DFT results

Q: What does PBEsol+DMFT give for YTi2N3 (space group P-3m1) (on the lattice of YHf2N3)?
A: The calculated bandgap is 0.0 eV.